Simulation summary

With r2SCAN+rVV10, we obtain for Bi2AsS2 (C2/m, monoclinic) (at 300 K) a phonon frequency at 50% of cumulative κ_lat (grain size 100 nm) of 41 1/cm and a phonon frequency at 90% of cumulative κ_lat (grain size 100 nm) of 92 1/cm.
Calculations on KCaBe2(BO3)2F (P-31c, trigonal) with r²SCAN yield a 298 K rms displacement ⟨u_c²⟩^(1/2) of boron atoms of 0.084 Å, a root-mean-square displacement of boron perpendicular to the c axis at 298 K of 0.066 Å, a 298 K rms displacement ⟨u_c²⟩^(1/2) of oxygen atoms of 0.114 Å, a root-mean-square displacement of oxygen perpendicular to the c axis at 298 K of 0.071 Å, a 298 K rms displacement ⟨u_c²⟩^(1/2) of fluorine atoms of 0.081 Å and a root-mean-square displacement of fluorine perpendicular to the c axis at 298 K of 0.116 Å.